Si dangling bond (three C back bonds) near the interface of SiO2 with the polar faces of 4H-SiC, 0.8 Å into the 4H-SiC from interface 1, the Si face, (0001), of 4H-SiC against SiO2, total charge 0, reaction: Si• + HF → Si-F + H
functional: LC-ωPBE
remark: one path at one site in one model; not checked against measurements
energy of the separated products relative to the separated reactants: -0.06 eV

dangling bond of O3≡Si• type near the Si(110)/SiO2 interface, 4.3 Å into the amorphous SiO2 from interface 2, total charge 0, reaction: Si• + HCl → Si-Cl + H
functional: r²SCAN+rVV10
remark: one path at one site in one model; not checked against measurements
energy of the separated products relative to the separated reactants: -0.43 eV